With transition-state theory on r²SCAN+rVV10 (no better than guessing on published processes), we obtain for the initial uptake of tricarbonyl(trimethylenemethane)ruthenium after the inhibitor thiophene (100 Pa; a layer with a one-molecule gap in each cell wherever it stays) on adsorbate-free TiN(100) paired with non-crystalline SiO2 bearing 4.1 OH per square nanometre (p_precursor = 10 Pa) (remark: this method missed its lab check on sticking probabilities; first steps on ideal surfaces, not a film's selectivity; one patch of a glass that a learned potential made; the reference surface relaxed to a lower form; the slab has a lower form; this approach missed its lab check on selectivity) a log10 of the uptake rate ratio, TiN(100) versus SiO2, 150 °C of 7.2.